| Crystal | System | Functional | Remark | Result |
|---|---|---|---|---|
| bare NiSi(010), in the setting Pnma, whose b is the shortest axis | surface Ni atom (bonded to 5 Si, and to Hf of the adsorbate; 0.2 Å below the adsorbate-free surface's top heavy atom) beside intact adsorbed HfCl4, coverage 0.89 per nm² | PBEsol ΔSCF on r²SCAN+rVV10 geometries | its lab check passed, but had no case like this; the thin slab distorts; the surface is metastable, as it has a lower form; its calibration, in a metal, may not carry over | Ni 2p3/2 XPS peak position on a Fermi-referenced binding-energy scale calibrated with one measured line 853.76 eV |
| clean NiAl(110) surface | surface Ni atom (bonded to 6 Al and 4 Ni, and to Si of the adsorbate; 0.1 Å below the adsorbate-free surface's top heavy atom) beside intact adsorbed SiH3, adsorbate coverage of 1.08 per nm² | PBEsol ΔSCF on r²SCAN+rVV10 geometries | its lab check passed, but had no case like this | Ni 2p3/2 XPS peak position on a Fermi-referenced binding-energy scale calibrated with one measured line 853.08 eV; Ni 2p3/2 BE shift from the substrate signal 0.21 eV |